Simulation summary

Task: estimate the PBEsol on r2SCAN+rVV10 geometries result for a free-standing (101) slab of tetragonal (P42/nmc) Hf0.5Zr0.5O2 with 5 cation layers (indices based on a 3.6 × 3.6 × 5.2 Å unit cell, layered Hf/Zr ordering, 3 adsorbed NH3 per face, 45 Å² surface cell) (remark: not checked against measurements; it may have no barrier to the lower form; only metastable).
Answer: E_surf (mean of both faces, relative to the crystal and free NH3 at 0 K) 0.27 J/m^2, E − E_ref (ref.: bulk monoclinic P21/c with isolated NH3 at 0 K) 182.8 meV per cation and reaction energy per NH3 taken up by the bare film (negative if exothermic) -0.888 eV

Q: What does r2SCAN on RPBE geometries give for Ag_Co at an edge ⟨a⟩ dislocation with a prismatic glide plane in Co in P6_3/mmc, No. 194 (Burgers vector b = 1/3⟨11-20⟩, dislocation line ∥ [0001], glide plane (1-100), defect spacing along the line 8.2 Å) (remark: this method missed its lab check in other metals; this method wrongly puts fcc cobalt below hcp)?
A: The binding energy to the dislocation (positive = attractive) is 1.52 eV.

Q: What does r2SCAN-D4/SMD//B3LYP-D4 give for the aqueous cleavage of the Ge-O bond of Ge(OH)F2-OGe(OH)3 (a cluster model of GeO2) by F⁻ (3 further explicit waters, etchant at 1 mol/L, associative path) (remark: this method missed its lab check)?
A: The overall free-energy barrier ΔG‡ (25 °C, largest climb from the reactants or any earlier minimum) is 19.7 kJ/mol and the log10 of the per-bond transition state theory rate in s⁻¹ at 25 °C in 1 M etchant is 9.3.

Task: estimate the HSE06 result for a Si dangling bond (backed by three Si) with added OH near the interface of HfO2 on Si(001) (0.7 Å above the lower Si(001)/HfO2 interface, in the Si, interface 2) (remark: one site in one model; the passivant also bonds to other atoms).
Answer: net spin magnetic moment in charge state 0 0.00 μ_B

Q: What does PBEsol at r2SCAN's lattice give for Pd on Si's site next to interstitial H in diamond cubic Si in Fd-3m (charge +1, Cs symmetry, local vibrational mode: the highest of 2, mainly a stretch of Pd-H)?
A: The harmonic vibrational frequency (64-site supercell, single k-point) is 1486 cm⁻¹.

Q: What does transition-state theory on HSE06-D3(BJ)//r2SCAN+rVV10 give for the reaction Ru(dmbd)(CO)2* + H2 → Ru(dmbd)(CO)2(H2) (which leaves the surface) on β-Si3N4(0001) with 6.0 OH and 6.0 NH per nm², carrying the product of Ru(dmbd)(CO)3 → Ru(dmbd)(CO)2* + CO (1.50 nm² cell, gas at 10 Pa) (remark: not checked against measurements; the slab has a lower form)?
A: The kB T² d ln k_des/dT for the gaseous product at 250 °C is 0.48 eV and the log10 k in s⁻¹ for the product desorption step at 250 °C is 12.8.

Task: estimate the HSE06 result for platinum adatom on free-standing monolayer hexagonal BN (remark: such sites, shapes and spins missed their lab check).
Answer: total spin moment, charge state +1 1 μ_B, nearest-neighbor Pt–B distance in charge state +1 2.21 Å, Pt Bader charge, charge state +1 0.44 e, total spin moment, charge state 0 0.0 μ_B, nearest-neighbor Pt–N distance in charge state 0 2.01 Å and Pt Bader charge, charge state 0 -0.08 e

Task: estimate the optB88-vdW//rev-vdW-DF2 result for CH2CHCH2* → CH2CHCH* + H* on Ni/Si-terminated NiSi(111) (remark: not checked against measurements).
Answer: reaction energy relative to isolated adsorbed species, without coadsorbate interactions 0.37 eV

Q: What does ωB97M-V//ωB97X-D3(BJ) give for the gas-phase dissociation GaMeEt⁺ → GaEt⁺ + CH3 (remark: not checked against measurements)?
A: The D(0 K) is 2.99 eV.

Task: estimate the r2SCAN+rVV10 on rev-vdW-DF2 geometries result for an ordered monolayer of the phosphonic acid C8H19O3P (R-PO(OH)2 → RPO3H* + ½ H2, R = octyl) on adsorbate-free Cu(111) surface (1-molecule cell, 4.55 molecules/nm²) (remark: this kind of calculation missed its lab check; such changes were mostly too negative).
Answer: ΔΦ -1.20 eV

Q: What does CCSD(T)//PBE0-D3(BJ) give for the gas-phase reaction BiH2(NEtMe) → BiH + HNEtMe (remark: not checked against measurements; the products need a change of spin)?
A: The ΔH‡_298K for a single step is 129.0 kJ/mol.

Task: estimate the HSE06 result for substitutional Ge on the Sn site in freestanding 1T-SnS2 monolayer (remark: a further charge may be stable).
Answer: charge state with the lowest formation energy at midgap EF 0.00 e, q_max (stable charge states) 2 e and smallest stable q (signed) 0.00 e

Q: What does ωB97M-V/C-PCM//B3LYP-D4 give for the silicon nitride wet-etch step in which H2O cleaves the Si-N bond of the model cluster Si(OH)3-NH2 in aqueous solution (2 additional explicit water molecules, pure water, associative mechanism) (remark: this method missed its lab check)?
A: The ΔGRC relative to isolated reactants (T = 25 °C) is 7.4 kJ/mol, the G_rel of the 1st TS (Si–O formation with 2-fold H transfer, 25 °C, separated reactants as reference) is 63.8 kJ/mol, the ΔG(INT) vs. separated reactants (adduct, 25 °C) is -6.3 kJ/mol, the ΔG‡(TS2) with respect to the separated reactants for Si–N bond scission at 25 °C is 1.8 kJ/mol and the product-complex free energy at 25 °C, referenced to the free reactants is -40.8 kJ/mol.

Q: What does r2SCAN+rVV10 give for monoclinic (P21/c) Hf0.5Zr0.5O2 with Mg on 3.12% of the cation sites and compensating vacancies on 1.56% of the O sites (clamped to the polar phase's (111) plane at -2% biaxial strain, in its own lowest orientation, one quasi-random Zr16Hf15MgO63 cell) (remark: not checked against measurements; the monoclinic phase is strongly distorted)?
A: The smallest pseudocubic lattice constant is 5.042 Å, the intermediate-length cell edge in the pseudocubic setting is 5.147 Å and the largest of the three pseudocubic cell lengths is 5.332 Å.

Q: What does r2SCAN ΔSCF on r2SCAN+rVV10 geometries give for an O atom (in AlClHO; bonded to H and Al; accepting an H bond from O) of the adsorbed product of the step O-AlCl2* + H2O → O-AlCl(OH)* + HCl (earlier: AlCl3 monomer binds at O-H and loses Cl as HCl) on α-Al2O3 (0001) (hydroxylated, bridging OH: 15.3 nm⁻²) (adsorbed at a surface density of 0.73 × 10¹⁴ per cm²) (remark: its lab check passed, but had no case like this; the product may have lower forms)?
A: The oxygen 1s ionisation energy referred to the adsorbate-free surface's vacuum level after calibration against a single measured line is 535.25 eV, the ΔBE(O 1s) vs. the substrate peak is 1.01 eV, the ΔBE_initial(O 1s) vs. substrate peak is 0.08 eV and the core-hole screening contribution to the O 1s BE shift relative to the substrate signal is 0.93 eV.

Task: estimate the ωB97M-V//ωB97X-D3(BJ) result for the gas-phase conversion of MoF5 to Mo(SiH3)F4 via silylation by SiH4 with release of HF (remark: not checked against measurements).
Answer: enthalpy barrier at 298 K with respect to the free reactants on the doublet potential energy surface 138.9 kJ/mol